* orthorhombic CoNbTa in Fmmm, No. 69, (110) facet, 4.3 Å film: DFT-PBEsol calculated band gap 0.0 eV
* Sr3MgIn2, (110) film, about 9 Å thick, with Cd for the outermost In: hybrid DFT (HSE06) calculated band gap 0.0 eV
* monoclinic C2CsN5 in C2/c, No. 15: DFT (LDA) calculated band gap 4.3 eV
* tetragonal InO8V2Y in I-4m2, No. 119, (100) facet, 10.5 Å film: hybrid DFT (HSE06) calculated band gap 4.2 eV
* cubic INaO6Sr2 in Fm-3m, No. 225: HSEsol calculated band gap 4.9 eV
* Li2MgTiO4 in I-4m2, (100) surface, 4.0 Å film: hybrid DFT (HSE06) calculated band gap 5.4 eV
* hexagonal Al6CoGe2 in P-62m, No. 189, (10-10) facet, 17.2 Å film: DFT (r2SCAN) calculated band gap 0.0 eV
* rhombohedral ordered Hg0.4Zn0.6Se0.2Te0.8 in R3m, No. 160, (11-20) facet, 8.7 Å film: HISS calculated band gap 2.1 eV
* hexagonal Al3Co2PtZr3 in P-62m, No. 189, (10-10) facet, 18.0 Å film: HSE03 calculated band gap 0.0 eV
* tetragonal ordered RhIn0.125Ga0.125Al0.75 in I4/mmm, No. 139: PBEsol+DMFT calculated band gap 0.0 eV
* rhombohedral AlCu2Ni in R3m, No. 160, (11-20) facet, 6.5 Å film: DFT (r2SCAN) calculated band gap 0.0 eV
* Bi2Pd in Fm-3m, (110) surface, 11.9 Å film: hybrid DFT (HSE06) calculated band gap 0.0 eV; vs expt.: bulk Bi2Pd (α, C2/m): band gap = 0 eV (a metal, no gap)
* hexagonal AlCCrZr in P-6m2, No. 187, (11-20) facet, 6.1 Å film: BLYP calculated band gap 0.0 eV
* CrRh8, (100) film, about 8 Å thick ({110} on the underlying cubic axes), with Ir for the outermost Rh: hybrid DFT (HSE06) calculated band gap 0.0 eV
* rhombohedral AuMn2N in R-3m, No. 166: WC calculated band gap 0.0 eV
* hexagonal CaGaPt in P-6m2, No. 187, (11-20) facet, 8.6 Å film: HISS calculated band gap 0.0 eV